First-principles data

Compound, Theory, Remark, Result
B-doped stepped Mo(321) (one dopant atom on the Mo site 4.0 Å below the surface), RPBE on rescaled rev-vdW-DF2 geometries, the same calculation in rev-vdW-DF2 missed its lab check on pure metals, substitution energy E_sub with BH3 gas minus 3/2 H2 as the B reservoir and solid Mo as the Mo reservoir 1.14 eV
As-doped stepped Rh(211) (one dopant atom on the Rh site 4.5 Å below the surface), BEEF-vdW on rescaled rev-vdW-DF2 geometries, the same calculation in rev-vdW-DF2 missed its lab check on pure metals, substitution energy E_sub with AsH3 gas minus 3/2 H2 as the As reservoir and solid Rh as the Rh reservoir -0.73 eV
Si in place of one Mo atom 5.0 Å below the Si-terminated tetragonal MoSi2(112) surface, BEEF-vdW on rescaled rev-vdW-DF2 geometries, the same calculation in rev-vdW-DF2 missed its lab check on pure metals, "substitution energy E_sub (Si on the Mo site, elemental solid reference states) 4.16 eV"